Calculated properties

DFT-PBEsol run on trigonal La2 Rb2 S1 Se3 in P3m1, #156 finished: hole conductivity effective mass (directional harmonic mean) = 0.818 mₑ, shear modulus (VRH average) = 19.92 GPa, Young's modulus E in the Hill approximation = 50.35 GPa, elastic stiffness c11 = 66.81 GPa, elastic stiffness c12 = 24.59 GPa
HISS run on rhombohedral As2 Ga1 In4 Sb3 in R3m, #160 (remark: doubtful: the gap is so narrow that the bands may be inverted) finished: hole conductivity effective mass (directional harmonic mean) = 0.080 mₑ
DFT-HSE06 run on tetragonal B1 N3 Sr3 in P4/mmm, #123 (remark: doubtful) finished: hole conductivity effective mass (directional harmonic mean) = 0.580 mₑ
AM05 run on orthorhombic Cd1 Mg2 S1 Se3 Zn1 in Amm2, #38 finished: hole conductivity effective mass (directional harmonic mean) = 0.384 mₑ, alloy formation enthalpy from the Amm2 parent compounds Mg2CdZnSe4 and Mg2CdZnS4 = -3.280 meV atom⁻¹
DFT-r2SCAN run on triclinic Bi2 O8 S1 Sb4 in P-1, #2 finished: hole conductivity effective mass (directional harmonic mean) = 1.528 mₑ, shear modulus (VRH average) = 15.87 GPa, Young's modulus E in the Hill approximation = 35.29 GPa, frequency of the highest optical mode at Γ in the computed cell = 705.4 1/cm, polycrystalline Poisson's ratio ν (Hill average) = 0.112, longitudinal sound speed in the polycrystalline material = 2.405 km/s
DFT-HSE06 run on monoclinic Mg3 S2 Se3 Te1 Zn3 in Cm, #8 (remark: doubtful) finished: hole conductivity effective mass (directional harmonic mean) = 0.567 mₑ
AM05 run on monoclinic Ag2 O4 Rb2 Th1 in C2/m, #12 finished: hole conductivity effective mass (directional harmonic mean) = 1.793 mₑ
DFT (LDA) run on monoclinic As1 Be1 Cs1 in C2/m, #12 (remark: doubtful) finished: hole conductivity effective mass (directional harmonic mean) = 0.360 mₑ
DFT-PBEsol run on Be2ZnHgS4 in P-42m finished: hole conductivity effective mass (directional harmonic mean) = 0.404 mₑ, shear modulus (VRH average) = 36.36 GPa, Young's modulus E in the Hill approximation = 94.97 GPa, elastic stiffness c11 = 112.0 GPa, elastic stiffness c12 = 62.04 GPa
DFT-PBEsol run on tetragonal Ca1 S4 Sr3 in P4/mmm, #123 finished: hole conductivity effective mass (directional harmonic mean) = 0.503 mₑ, shear modulus (VRH average) = 35.68 GPa, Young's modulus E in the Hill approximation = 88.00 GPa, elastic stiffness c11 = 99.67 GPa, elastic stiffness c12 = 45.43 GPa
DFT (LDA) run on orthorhombic Al3 As2 P1 in Imm2, #44 finished: hole conductivity effective mass (directional harmonic mean) = 0.272 mₑ
DFT (LDA) run on orthorhombic magnesium metasilicate (MgSiO3) in Ibam, #72 finished: hole conductivity effective mass (directional harmonic mean) = 2.063 mₑ